Within HSE06+D3(BJ), HfMo2S6 (P-31m) is found to have a theoretical band gap of 0.00 eV. MgBe5NiO8 (Immm) was studied in hybrid DFT (HSE06), where its avg. distance from Be to its 6 NNs equals 1.864 Å. Within DFT (LDA), a (101) film of TaAs2 (thickness ≈ 10 Å, Ge substituted for the outermost As) is found to have a DOS within ~0.2 eV of EF of 0.414 states/eV per atom. Sr2RuH6(110) (#225) (10.6 Å thick) was studied in r2SCAN+SOC, where its theoretical band gap equals 2.22 eV. The (11-20) surface of Cd2Hg2SSe3 (P3m1) (4.3 Å film) was studied in DFT (LDA) (remark: doubtful: it includes the strain energy of another functional's geometry), where its surface formation energy equals 0.35 J m-2. Within r2SCAN+SOC, NbCuAl(110) (#107) (4.1 Å thick) is found to have a surface formation energy of 1.87 J m-2. Fe8Co6MnNi (Fmmm) was studied in DFT (r2SCAN), where its formation energy from the elements equals -0.15 eV per atom. The (010) surface of NbPdSi (Pnma) (3.7 Å film) was studied in DFT-PBEsol, where its workfunction equals 4.46 eV. Within MACE-MPA-0 (machine-learned potential), Sr2NbO4 (I4/mmm) is found to have a lowest q = 0 optical phonon frequency ν_opt (minus sign if imaginary) of 62.19 cm⁻¹. A neutral B interstitial in BaRh2B2 (I4/mmm) (25-atom cell, from the pure elements) was studied in LAK (remark: doubtful: it includes the strain energy of another functional's geometry), where its energy of formation equals 1.03 eV. Within hybrid DFT (HSE06), V2HfTa2C5 (R3m) is found to have a DOS within ~0.4 eV of EF of 0.237 states/eV per atom. Within DFT-PBEsol, TiVO4(010) (#44) (9.4 Å thick) is found to have a surface formation energy of 0.66 J m-2. Cd substituting for Sc in ScNi2AsO6 (R3) (1 in 4) was studied in DFT (r2SCAN), where its lattice parameter a equals 5.039 Å, its c equals 13.77 Å, its average distance from the dopant site to its 6 nearest neighbors equals 2.262 Å and its relative variation of the volume per atom equals 0.673 %. A neutral interstitial H atom (H_i) in Al7P3As4 (#1) (simulation box of 28 atoms) was studied in DFT (r2SCAN), where its maximum host-atom displacement equals 0.391 Å. Within r2SCAN+rVV10, a Cd-for-Ga substitution (Cd_Ga) (site 1 of 8) in Ga8TeSe4S3 (#156) (1-in-24 replacement) is found to have an energy of substitution of 0.77 eV. Within WC, Nb2CuSi2 (Immm) (remark: doubtful: it includes the strain energy of another functional's geometry) is found to have a formation energy from the elements of -0.54 eV per atom. RbKAg2Te2(11-20) (#164) (9.5 Å thick) was studied in HSE12s, where its theoretical band gap equals 2.32 eV. Y3PSb2(100) (#139) (10.5 Å thick) was studied in DFT (LDA) (remark: doubtful: it includes the strain energy of another functional's geometry), where its surface formation energy equals 1.28 J m-2. Within DFT-PBEsol, a neutral missing Ir atom (V_Ir) (site 2 of 3) in Sc6Ir5Pt (#65) (simulation box of 36 atoms) (remark: doubtful) is found to have a DOS within ~0.4 eV of EF of 0.408 states/eV per atom. Within vdW-DF2, RuIr3Co (#12) is found to have a DOS within ~0.2 eV of EF of 1.049 states/eV per atom, a spin polarisation near the Fermi level of -5.16 % and a maximum local spin moment of 1.512 μ_B. Sc3Pd2Ga4 (P-6) was studied in DFT-PBEsol, where its DOS within ~0.4 eV of EF equals 0.388 states/eV per atom. A (110) film of VNi (around 9 Å thick, {100} surface in the parent cubic setting, substitutional Pd on the outermost Ni sites) was studied in DFT-PBEsol, where its theoretical band gap equals 0.00 eV. MgSc2O(11-20) (#160) (6.4 Å thick) was studied in r2SCAN+D3(BJ), where its workfunction equals 3.14 eV. Within DFT (LDA), a Bi-for-Sn substitution (Bi_Sn) in a sheet of Sn2GeS2Se4 (with 25% bismuth) (remark: doubtful) is found to have a total magnetic moment per cell of 0.000 μ_B and a maximum local spin moment of 0.000 μ_B.